the decomposition of surface-bound BH2OH to surface-bound BHOH and hydrogen adatom on Mo(321) was studied in RPBE//rev-vdW-DF2, where its activation energy from the adsorbed reactant equals 0.18 eV and its transition-state energy referenced to the vapor-phase reactant equals -1.09 eV.

Within rev-vdW-DF2, amidinate ligand transfer to the Rh(111) surface (AlH2(Me-amd)* → AlH2* + Me-amd*) (Me-amd: N,N'-dimethylacetamidinate) (remark: this method missed its lab check; a bond is so stretched that an adsorbate may be little more than its pieces) is found to have an activation energy from the adsorbed reactant of 0.67 eV.

Within RPBE//rev-vdW-DF2, the reaction CH3CH(CH3)NH2* → CH3CH(CH3)NH* + H* on Si-terminated CoSi2(111) is found to have an activation energy from the adsorbed reactant of 0.99 eV and a transition-state energy referenced to the vapor-phase reactant of 0.52 eV.

Within optB88-vdW//rev-vdW-DF2, SiF2* → SiF* + F* on Si-terminated C54-TiSi2(111) (17.6 preadsorbed Si/nm²) (1.36 nm² cell) (remark: the same calculation in rev-vdW-DF2 missed its lab check on clean surfaces' barriers; the surface itself rearranges; the layer rearranges into a lower form than its reference; the layer has a lower arrangement that the search missed; the barrier may be far too high, as the path may not begin at the reactant's lowest pose; the search may have missed a lower arrangement of the layer) is found to have an activation energy from the adsorbed reactant of 1.51 eV and a reverse reaction barrier with respect to separately adsorbed products of 1.31 eV.

PH* + * → H* + P* on Al/Ni-terminated NiAl(110), with * a surface site was studied in r²SCAN+rVV10//rev-vdW-DF2 (remark: the same calculation in rev-vdW-DF2 missed its lab check), where its activation energy from the adsorbed reactant equals 0.38 eV.

Within rev-vdW-DF2, the dissociation step *Zn(C2H5)2Cl → *Zn(C2H5)Cl + *C2H5 on the (0001) facet of Ru (remark: this method missed its lab check; a reactant or product has no intact minimum; further bonds break past the saddle) is found to have an activation energy from the adsorbed reactant of 0.06 eV.

Within rev-vdW-DF2, the reaction Ir(EtCp)(chd)* → Ir(EtCp)* + chd* on Ir(211) precovered with 1.6 (EtCp) per nm² (1.82 nm² cell, chd: 1,3-cyclohexadiene) (remark: this method missed its lab check on clean surfaces' barriers) is found to have an activation energy from the adsorbed reactant of 0.73 eV and a transition-state energy referenced to the vapor-phase reactant of -2.28 eV.

Within r²SCAN+rVV10//rev-vdW-DF2, the reaction CH3CH2CH3* → CH3CH2CH2* + H* on Al-terminated θ-CuAl2(001) (remark: the same calculation in rev-vdW-DF2 missed its lab check) is found to have an activation energy from the adsorbed reactant of 1.37 eV and a transition-state energy referenced to the vapor-phase reactant of 1.09 eV.

the reaction Ta(N(CH3)2)3(NH2)* → Ta(N(CH3)2)3* + NH2* on N-terminated ε-TaN(10-11) was studied in RPBE//rev-vdW-DF2 (remark: a much lower path may exist), where its activation energy from the adsorbed reactant equals 0.86 eV.

Within optB88-vdW//rev-vdW-DF2, the reaction Ti(CH3CH(CH3)OH)(CH3CH(CH3)O)2N* → Ti(CH3CH(CH3)O)2N* + CH3CH(CH3)OH* on N/Ti-terminated TiN(100) (remark: the same calculation in rev-vdW-DF2 missed its lab check; the top lies below the separated reactants or products) is found to have an activation energy from the adsorbed reactant of 0.41 eV.

the elementary step Al(C2H5)F2* + * → Al(C2H5)F* + F* on RuAl(100) with Al termination was studied in rev-vdW-DF2 (remark: this method missed its lab check), where its activation energy from the adsorbed reactant equals 1.06 eV and its transition-state energy referenced to the vapor-phase reactant equals -1.44 eV.

Within optB88-vdW//rev-vdW-DF2, CH2OH* dissociation to CH2* + OH* on β-Mo2N(001) (Mo/N termination) (remark: the same calculation in rev-vdW-DF2 missed its lab check; the program warned about an electronic state) is found to have an activation energy from the adsorbed reactant of 0.43 eV.

the reaction COH* → CO* + H* on Al/Ir-terminated IrAl(110) was studied in optB88-vdW//rev-vdW-DF2 (remark: the same calculation in rev-vdW-DF2 missed its lab check; the saddle is mainly another motion than the bond's breaking), where its activation energy from the adsorbed reactant equals 0.81 eV.

the elementary step SiH2F2* + * → SiHF2* + H* on tetragonal MoSi2(112) with Si termination was studied in RPBE//rev-vdW-DF2 (remark: the barrier may be too low, as DFT didn't follow the whole path), where its activation energy from the adsorbed reactant equals 0.55 eV and its transition-state energy referenced to the vapor-phase reactant equals 0.64 eV.

the reaction Al(N(CH3)2)2(Cp)* → Al(N(CH3)2)2* + (Cp)* on Al/Rh-terminated RhAl(110) was studied in optB88-vdW//rev-vdW-DF2 (remark: the same calculation in rev-vdW-DF2 missed its lab check; an earlier saddle may be higher; the top lies below the separated reactants or products), where its activation energy from the adsorbed reactant equals -0.10 eV and its transition-state energy referenced to the vapor-phase reactant equals -2.81 eV.

Within rev-vdW-DF2, the decomposition of surface-bound BH2Cl to surface-bound BH2 and chlorine adatom on Cu(111) (remark: this method missed its lab check) is found to have an activation energy from the adsorbed reactant of 0.30 eV and a transition-state energy referenced to the vapor-phase reactant of -0.71 eV.